Calculated properties

Compound; System; Functional; Remark; Result
thermal (non-plasma) ALD of Co onto Co(0001) with sequential Co(iPr-amd)2 and SiH(CH₃)₃ exposures, Co(iPr-amd)2 first; doses: 10 Pa for 2 s then 100 Pa for 10 s, with 5 s purges, iPr-amd: N,N'-diisopropylacetamidinate; a mean-field microkinetic model on optB88-vdW//rev-vdW-DF2 (worse than guessing on published processes); "this model missed its lab check; the precursor already loosens a ligand as it lands; the model has no sink for the precursor's carbon, so any that stays limits growth; saturation is unsure, as dense layers rebuild the surface; no growth of Co, with solid C favoured; that may be false, as this functional puts deposition too far uphill"; "net Co growth per cycle at 100 °C 0.00 atoms/nm²; net Co growth per cycle at 200 °C 0.00 atoms/nm²; net Co growth per cycle at 300 °C 0.00 atoms/nm²; net Co growth per cycle at 400 °C 0.00 atoms/nm²"
thermal (non-plasma) ALD process for CoSi₂ on Si-terminated CoSi₂(111) with sequential Co(N,N'-diisopropylacetamidinate)2, SiCl₄ and H₂ exposures; doses: 10 Pa for 2 s then 100 Pa for 10 s then 100 Pa for 10 s, with 5 s purges, iPr-amd: N,N'-diisopropylacetamidinate; a mean-field microkinetic model on optB88-vdW//rev-vdW-DF2 (worse than guessing on published processes); "this model missed its lab check; growth from the precursor alone may be false; the precursor already loosens a ligand as it lands; the model has no sink for the precursor's carbon, so any that stays limits growth; saturation is unsure, as dense layers rebuild the surface; unlimited, CVD-like growth from an endless supply of gas, off the film's composition, with solid C favoured; not yet steady"; net Co growth per cycle at 300 °C 2.2 atoms/nm²
thermal ALD of CoAl on Al/Co-terminated CoAl(110) from Co(EtCp)2, then AlCl3, then H2; doses: 10 Pa for 2 s then 100 Pa for 10 s then 100 Pa for 10 s, with 5 s purges; a mean-field microkinetic model on rev-vdW-DF2 (worse than guessing on published processes); "this model missed its lab check; the model has no sink for the precursor's carbon, so any that stays limits growth; self-limited growth, off the film's composition, with solid C favoured"; net Co growth per cycle at 400 °C 0.49 atoms/nm²